Computed values

| Formula | Space group | System | Functional | Remark | Result |
|---|---|---|---|---|---|
| O6Pb2SbY | C2/c, no. 15 | T = 300 K | r2SCAN meta-GGA | - | κ_lat (a axis) 1.4 W m-1 K-1; b-direction phonon thermal conductivity k_ph 1.3 W m-1 K-1; κ_L along c 1.5 W m-1 K-1 |
| MgNiO8P2Sr | P-1, no. 2 | T = 600 K | r2SCAN+U | - | κ_lat (a axis) 1.9 W m-1 K-1; b-direction phonon thermal conductivity k_ph 1.6 W m-1 K-1; κ_L along c 1.5 W m-1 K-1 |
| SbO2 | Pna21 | at 600 K | r2SCAN meta-GGA | - | κ_lat (a axis) 3.6 W m-1 K-1; b-direction phonon thermal conductivity k_ph 2.8 W m-1 K-1; κ_L along c 2.5 W m-1 K-1 |
| CaMoSbO6 | C2/c | at 300 K | r2SCAN+U | - | κ_lat 3.3 W m-1 K-1; isotopically pure κ_ph 3.3 W m-1 K-1; polycrystalline lattice thermal conductivity (100 nm grain size) 2.6 W m-1 K-1; lattice contribution to the thermal diffusivity 1.4 mm²/s; isochoric volumetric heat capacity 2.34 MJ/(m³ K); anharmonic phonon linewidth as a percentage of phonon frequency (weighted by heat capacity) 3.1 |
| CaSc2S4 | Pnma | at 300 K | r2SCAN meta-GGA | - | κ_lat 3.4 W m-1 K-1; isotopically pure κ_ph 3.5 W m-1 K-1; polycrystalline lattice thermal conductivity (100 nm grain size) 2.7 W m-1 K-1; lattice contribution to the thermal diffusivity 1.9 mm²/s; isochoric volumetric heat capacity 1.81 MJ/(m³ K); anharmonic phonon linewidth as a percentage of phonon frequency (weighted by heat capacity) 1.7 |
| CrF5Rb2 | Pnma, no. 62 | T = 300 K | r2SCAN+U | - | κ_lat (a axis) 0.77 W m-1 K-1; b-direction phonon thermal conductivity k_ph 1.4 W m-1 K-1; κ_L along c 0.63 W m-1 K-1 |
| anti-bixbyite As2Mg3 | - | T = 600 K | r2SCAN meta-GGA | - | κ_lat 2.4 W m-1 K-1; isotopically pure κ_ph 2.6 W m-1 K-1; polycrystalline lattice thermal conductivity (100 nm grain size) 1.8 W m-1 K-1; lattice contribution to the thermal diffusivity 1.4 mm²/s; isochoric volumetric heat capacity 1.72 MJ/(m³ K); anharmonic phonon linewidth as a percentage of phonon frequency (weighted by heat capacity) 2.6 |
| Ca4SSeTe2 | P2/m, no. 10 | T = 600 K | r2SCAN+rVV10 | - | κ_lat 2.9 W m-1 K-1; isotopically pure κ_ph 2.9 W m-1 K-1; polycrystalline lattice thermal conductivity (100 nm grain size) 1.9 W m-1 K-1; lattice contribution to the thermal diffusivity 2.0 mm²/s; isochoric volumetric heat capacity 1.46 MJ/(m³ K); anharmonic phonon linewidth as a percentage of phonon frequency (weighted by heat capacity) 3.5 |
| CrKS4Sn | Pm, no. 6 | T = 600 K | r2SCAN meta-GGA | - | κ_lat 1.7 W m-1 K-1; isotopically pure κ_ph 1.7 W m-1 K-1; polycrystalline lattice thermal conductivity (100 nm grain size) 1.3 W m-1 K-1; lattice contribution to the thermal diffusivity 1.0 mm²/s; isochoric volumetric heat capacity 1.64 MJ/(m³ K); anharmonic phonon linewidth as a percentage of phonon frequency (weighted by heat capacity) 5.1 |
| Sr2FeAl3O8 | P21 | at 300 K | r2SCAN+U | - | κ_lat (a axis) 2.3 W m-1 K-1; b-direction phonon thermal conductivity k_ph 2.1 W m-1 K-1; κ_L along c 2.2 W m-1 K-1 |
| Ba3In(BO3)3 | R-3 | at 300 K | r2SCAN meta-GGA | - | κ_lat 2.5 W m-1 K-1; isotopically pure κ_ph 2.6 W m-1 K-1; polycrystalline lattice thermal conductivity (100 nm grain size) 1.8 W m-1 K-1; lattice contribution to the thermal diffusivity 1.2 mm²/s; isochoric volumetric heat capacity 2.07 MJ/(m³ K); anharmonic phonon linewidth as a percentage of phonon frequency (weighted by heat capacity) 2.6 |
| Fe3Ga4 | C2/m, no. 12 | T = 600 K | r2SCAN meta-GGA | metallic, and in good metals electrons carry most of the heat; the lattice part leaves out scattering by electrons, so may be too high | κ_lat 1.3 W m-1 K-1; isotopically pure κ_ph 1.3 W m-1 K-1; polycrystalline lattice thermal conductivity (100 nm grain size) 1.2 W m-1 K-1; lattice contribution to the thermal diffusivity 0.45 mm²/s; isochoric volumetric heat capacity 2.97 MJ/(m³ K); anharmonic phonon linewidth as a percentage of phonon frequency (weighted by heat capacity) 4.7 |